Computed values

compound	space group	system	method	remark	result
Mo4Cr3	I4/mmm	-	rMS-RPBEl	-	density of states N(E) averaged over approximately E_F ± 0.4 eV 0.744 states/eV per atom
LaYGeSe	No. 160	-	PBEsol	-	formation energy -1.44 eV/atom
Cr4Al	-	(110)-cut slab, approximately 9 Å thick, {310} in cubic notation, with manganese replacing the outermost chromium	SOGGA	doubtful	density of states N(E) averaged over approximately E_F ± 0.2 eV 0.816 states/eV per atom; spin polarization P close to the Fermi level 4.93 %; highest spin moment of any atom 3.176 Bohr magnetons
AgBC4PN3	R3m	-	PBEsol	-	Hill-averaged shear modulus G_H 4.00 GPa; modulus of elasticity (Hill average) 11.63 GPa; maximum phonon frequency at Γ (simulation cell) 2295 cm^-1; Poisson's ratio from the Hill-averaged bulk and shear moduli 0.454; longitudinal sound velocity v_l (polycrystalline) 4.879 km s⁻¹; transverse wave speed c_T in a polycrystalline solid 1.416 km s⁻¹
Na2Ta2SeS3	P3m1	-	r²SCAN	-	theoretical minimum vertical band gap 1.435 eV
MoCr3Rh4(100) surface	No. 139	9.3 Å thick layer	r²SCAN	not the ground state; doubtful	net magnetic moment μ 1.05 Bohr magnetons per atom
VNbO4	C2/c	(010) surface, 10.0 Å film	r2SCAN+D3(BJ)-ATM	-	highest spin moment of any atom 1.570 Bohr magnetons
GeAs2Te4	No. 166	Te-site Sc (Sc_Te) (3-fold site), 1/16 substitution	r2SCAN+rVV10	-	cell length a 4.072 Å; lattice parameter c 39.70 Å; ⟨d_NN⟩ (dopant site, 3-fold coordination) 2.913 Å; relative change in volume per atom -2.194 %
ScCuSnS3	No. 36	-	PBEsol	-	softest optical mode frequency at q = 0 (negative if unstable) 32.87 cm^-1
Ti2Ta5Nb	No. 139	neutral antisite Ta on the Ti sublattice (Ta_Ti), 32-atom simulation cell	r2SCAN+SOC	-	density of states N(E) averaged over approximately E_F ± 0.4 eV 1.416 states/eV per atom
PrAlO3	Pm-3m	-	HSE06	-	highest spin moment of any atom 1.899 Bohr magnetons
Ga3N2As	No. 156	neutral As vacancy (V_As) (site 1 of 2), 36-atom simulation cell	r2SCAN+SOC	-	density of states N(E) averaged over approximately E_F ± 0.4 eV 0.056 states/eV per atom
ZrTiN	No. 59	-	PBEsol	-	density of states N(E) averaged over approximately E_F ± 0.2 eV 0.758 states/eV per atom
In2V2O7	C2/m	Pb substituting for In, 25% Pb	B1WC	-	theoretical HOMO-LUMO gap 0.000 eV; total spin moment m_s of the cell 3 Bohr magnetons; highest spin moment of any atom 0.934 Bohr magnetons
HfTiInAl	I4/mmm	-	PBEsol	-	bulk modulus B 113 GPa
SnSi5C6	P-4m2	Sb substituting for Sn, 1 in 4	HSE06	doubtful: it includes the strain energy of another functional's geometry	energy of substitution 1.64 eV